Simulation summary

Interstitial ruthenium in baddeleyite-type hafnium dioxide (charge -1, spin 1/2, about C1 symmetry, nucleus: O with 3 Hf at 2.03 to 2.12 Å, 2.85 Å from the atom with the most spin) was studied in HSE06 hybrid DFT (remark: this charge is never the stable one), where its l = 1 component of the spin population in the atom's PAW sphere equals 0.028 electrons.
the transition structure for gas-phase silyl-group transfer between AlF3 and Si2H6 to form Al(SiH3)F2 and SiH3F (on the singlet surface) was studied in ωB97X-D3(BJ), where its forming Si–F bond length equals 1.84 Å and its MBO of the forming Si–F bond equals 0.54.
the gas-phase ligand exchange IrCp(CO)2 + AlH3 → IrH(CO)2 + AlH2Cp was studied in ωB97X-D3(BJ), where its length of the reacting Ir–C bond in the first reactant equals 2.24 Å, its Mayer bond index for the Ir-C bond that reacts in the first reactant equals 1.81, its Hirshfeld charge of Ir in the first reactant equals 0.04 e, its Al–H interatomic distance for the bond undergoing reaction in the second reactant equals 1.59 Å, its Mayer bond order of the reacting Al-H bond in the second reactant equals 0.95 and its aluminum partial charge in reactant 2 (Hirshfeld scheme) equals 0.49 e.
a w-AlN(0001) capacitor (Ag(110) electrodes, shorted, V = 0) (8 cation layers, fcc silver pseudomorphic to the film, single ferroelectric domain, abrupt junctions) was studied in r2SCAN+rVV10 (remark: this method missed its lab check; the electrode is strained by up to 7.0%; an electrode reconstructed; includes any change in the interface's bonding), where its ΔΦB for electrons (P away from electrode − P toward electrode) equals 1.41 eV, its ΔφBn on switching P from pointing toward the electrode to pointing away from it, scaled to the thick-film limit equals 1.50 eV and its effective screening length λ_eff equals 0.049 Å.
An ordered monolayer of the thiol C6H6S (R-SH → RS* + ½ H2, R = phenyl) on (111) face of bare copper (coverage 4.55 molecules nm⁻², 2 per surface cell) was studied in r2SCAN+rVV10 on rev-vdW-DF2 geometries (remark: not checked against measurements; without the metal adatoms that real thiolates bind), where its ΔE_rxn per molecule (vs uncoated surface + gas, negative if favourable) equals -1.59 eV.
the gas-phase reaction InMe2(dmp) → InMe2 + dmp (dmp: 3-dimethylaminopropyl) was studied in a collision-limit estimate on r2SCAN-D4//PBE0-D3(BJ) (remark: not checked against measurements), where its maximum possible log10 k∞ at 200 °C, k∞ in s⁻¹ equals -10.6, its maximum possible log10 k∞ at 300 °C, k∞ in s⁻¹ equals -5.1 and its maximum possible log10 k∞ at 400 °C, k∞ in s⁻¹ equals -1.2.
An O atom (neighbours Ga at 1.93 Å (which has 5 O), In at 2.27 Å (5 O), In at 2.28 Å (7 O), In at 2.34 Å (6 O); H at 1.87 Å; 1.87 Å from the defect) at interstitial H (charge 0; as H on metal; nearest metals In at 2.1 Å, Ga at 2.7 Å, In at 2.8 Å, In at 3.2 Å and Ga at 3.2 Å) in amorphous In-Ga oxide (In:Ga = 2:1) was studied in HSE06 on r2SCAN geometries (remark: a learned potential made the glass; the structure isn't a minimum in HSE06; this form is never the stable one in HSE06), where its oxygen-17 isotropic hyperfine coupling (HFC) equals -98.0 MHz, its smallest-magnitude principal value of the ¹⁷O hyperfine tensor equals -56.0 MHz, its ¹⁷O HFC tensor principal value of intermediate magnitude equals -57.0 MHz and its ¹⁷O hyperfine coupling Azz (largest-magnitude principal value) equals -180 MHz.
the ligand redistribution MoCl5(g) + Zn(C2H5)2(g) → Mo(C2H5)Cl4(g) + Zn(C2H5)Cl(g) was studied in ωB97X-D3(BJ), where its reaction entropy ΔSr (298 K, 1 bar) equals -12.0 J/(mol K) and its ΔZPE of reaction equals 3.6 kJ/mol.
Within RPBE, interstitial N at the Σ5 (310)[001] symmetric tilt grain boundary in NiAl with the CsCl structure (areal solute density 1/0.78 nm⁻²) (remark: not checked against measurements) is found to have a lowest segregation energy relative to an interstitial site in bulk NiAl (negative = favored) of -1.25 eV.
A Ga atom (bonded to 4 O at 1.80 to 1.91 Å) (the higher in coupling of 2 such) in a-InGaZnO4 cooled at a rate of 270 × 10¹² K/s (pristine, quenched model 1) was studied in r2SCAN meta-GGA (remark: such values missed their lab check; a learned potential made the glass), where its C_Q(⁷¹Ga) equals 23.4 MHz and its asymmetry ηQ of the quadrupole coupling tensor equals 0.45.
Within HSE06 on r2SCAN geometries, an O atom (bonded to 2 In and 2 Zn; 2.79 Å from the defect) at an O vacancy holding two H (charge +2; as one H on metal and a hydroxyl; the missing O was bonded to 2 In and 2 Zn; nearest metals Zn at 1.8 Å, Zn at 2.3 Å, In at 2.5 Å, In at 2.6 Å and Zn at 2.8 Å) in amorphous In-Zn oxide (In:Zn = 1:3) (remark: such values missed their lab check; a learned potential made the glass) is found to have a ¹⁷O quadrupolar coupling constant C_Q of -1.64 MHz.
Within r2SCAN on r2SCAN+rVV10 geometries, an N atom (bonded to 2 C and Si, and to Ir of the surface) of intact adsorbed SiMe3(NMe2) on clean (111) surface of iridium (surface concentration Γ = 0.98 nm⁻²) is found to have a net Bader charge of the nitrogen atom in the ground state of -1.36 e, a Bader charge of N with the core hole (hole charge included) of -1.27 e and a Bader electron gain ΔN of the adsorbate in response to core ionization (overestimates the transferred charge) of 0.47.